Calculated properties

SnGeSeTe in Pmn2_1, #31 by rVV10 -> compression modulus 26 GPa
BeHgCd2S4 in Pmm2, #25 by PET-OMat-S (machine-learned potential) -> compression modulus 57 GPa
Rh3TiSc2 in P4/mmm, #123 by PET-OMat-S (machine-learned potential) -> compression modulus 143 GPa
Ga3Mg5Sr2 in Amm2, #38 by DFT-PBEsol -> compression modulus 38 GPa
Zr4C2SbP in P-6m2, #187 by DFT-PBEsol -> compression modulus 161 GPa
BaIn2O4 in I41/amd by HISS+SOC -> compression modulus 134 GPa
InKO2 in P6_3/mmc, #194 by optPBE-vdW -> compression modulus 88 GPa
CdZn4Te5 in Imm2 by DFT-PBEsol -> compression modulus 48 GPa
AlAg6 in C2/m, #12 by DFT-PBEsol -> compression modulus 119 GPa
InZnPtRh in Pmmm, #47 by DFT-PBEsol -> compression modulus 185 GPa
ZrTi3Co4Si4 in I4mm by DFT-PBEsol -> compression modulus 180 GPa
AuCuGa2Te4 in I-42m by PET-OMAD-S+D3(BJ) (machine-learned potential) -> compression modulus 60 GPa
BaLaCu2Sn2 in P-3m1 by DFT-PBEsol -> compression modulus 53 GPa
ordered Sn0.0625Ge0.75Si0.1875 in P3m1, #156 by GFN1-xTB (tight binding) -> compression modulus 65 GPa
Ti3S5O in P31m, #157 by rVV10 -> compression modulus 41 GPa
Ga3InFe2Mn2 in Fmmm, #69 by DFT (r2SCAN) (remark: not the ground state; doubtful) -> compression modulus 102 GPa
TiPd7 in I4/mmm by PET-OMAD-S (machine-learned potential) -> compression modulus 193 GPa
NbCdGa2 in P4/mmm by hybrid DFT (HSE06) -> compression modulus 119 GPa
Al3CuAg in I4mm, #107 by EAM (force field) -> compression modulus 102 GPa
Al4CuRh5 in P4/mmm, #123 by DFT-PBEsol -> compression modulus 212 GPa
V6CN2 in P312, #149 by HSE12 -> compression modulus 310 GPa
NiSr3O4 in R-3c, #167 by rigid-ion Morse (force field) -> compression modulus 73 GPa
ordered GaTe0.5Se0.5 in R-3m, #166 by hybrid DFT (HSE06) -> compression modulus 58 GPa
GaInSc2N4 in Cmmm, #65 by DFT (r2SCAN) -> compression modulus 200 GPa